Simulation summary

According to HSE06@PBE, a two-dimensional structure of WMoS4 (+0.8% uniaxial strain along the shortest lattice vector) has an ionization potential of 6.01 eV.